{"formula": "ordered Ba0.5Sr0.5Mg2", "sg": "F-43m, #216", "xc": "SCAN+rVV10", "electronic DOS in a window of about ±0.4 eV centered on the Fermi energy [states/eV per atom]": 0.793}
{"formula": "RuAg2Zn5", "sg": "C2/m, #12", "xc": "DFT-HSE06", "remark": "doubtful", "electronic DOS in a window of about ±0.4 eV centered on the Fermi energy [states/eV per atom]": 0.274}
{"formula": "ScZr2Rh4Zn", "sg": "R-3m, #166", "xc": "DFT-HSE06", "electronic DOS in a window of about ±0.4 eV centered on the Fermi energy [states/eV per atom]": 0.418}
{"formula": "Sr2MgIr4Ge3", "sg": "P-4m2, #115", "case": "Mg-site Li, substitution level 1/4", "xc": "HSE03", "electronic DOS in a window of about ±0.4 eV centered on the Fermi energy [states/eV per atom]": 0.306}
{"formula": "Nb5WC2N4", "sg": "Imm2", "case": "Ta substituting for Nb (site 1 of 3), 1 in 10", "xc": "DFT-HSE06", "electronic DOS in a window of about ±0.4 eV centered on the Fermi energy [states/eV per atom]": 0.269}
{"formula": "SnGe4Si", "sg": "P1, #1", "xc": "DFT (LDA)", "electronic DOS in a window of about ±0.4 eV centered on the Fermi energy [states/eV per atom]": 0.064}
{"formula": "ordered Hf0.25Zr1.75S", "sg": "P-3m1, #164", "case": "pair arrangement: intermediate", "xc": "DFT-r2SCAN", "electronic DOS in a window of about ±0.4 eV centered on the Fermi energy [states/eV per atom]": 0.467, "energy change ΔE on forming the pair from isolated defects [eV]": -0.004}
{"formula": "A15 Mo3Al", "case": "Al-site W, substitution level 1/8", "xc": "DFT-HSE06", "electronic DOS in a window of about ±0.4 eV centered on the Fermi energy [states/eV per atom]": 0.396}
{"formula": "PtPd3Te8", "sg": "P-3m1, #164", "case": "Te-site S (site 4 of 4), dopant: S, 4.17%", "xc": "DFT-HSE06", "electronic DOS in a window of about ±0.4 eV centered on the Fermi energy [states/eV per atom]": 0.351}
{"formula": "Hf2Zr6AsP7", "sg": "Fmm2", "case": "close pair", "xc": "optB88-vdW", "electronic DOS in a window of about ±0.4 eV centered on the Fermi energy [states/eV per atom]": 0.448}
{"formula": "MoReS2Te2", "sg": "Imm2, #44", "case": "neutral Mo vacancy, 24-site supercell", "xc": "DFT-PBEsol", "electronic DOS in a window of about ±0.4 eV centered on the Fermi energy [states/eV per atom]": 0.439}
{"formula": "Au5Cu3", "sg": "Cmmm, #65", "xc": "r²SCAN+rVV10", "electronic DOS in a window of about ±0.4 eV centered on the Fermi energy [states/eV per atom]": 0.275}
{"formula": "HfNi11P", "sg": "C2/m, #12", "xc": "DFT-r2SCAN", "electronic DOS in a window of about ±0.4 eV centered on the Fermi energy [states/eV per atom]": 1.323}
{"formula": "VB3", "sg": "C2/m, #12", "xc": "DFT-r2SCAN", "electronic DOS in a window of about ±0.4 eV centered on the Fermi energy [states/eV per atom]": 0.173}
{"formula": "Hf3AlN", "sg": "Cmcm, #63", "case": "N-site Se, substitution level 1/6", "xc": "HISS", "electronic DOS in a window of about ±0.4 eV centered on the Fermi energy [states/eV per atom]": 0.341}
{"formula": "Zr4AuGa", "sg": "P4/mcc, #124", "case": "neutral antisite Zr on the Au sublattice, 24-site supercell", "xc": "OFR2", "electronic DOS in a window of about ±0.4 eV centered on the Fermi energy [states/eV per atom]": 1.161}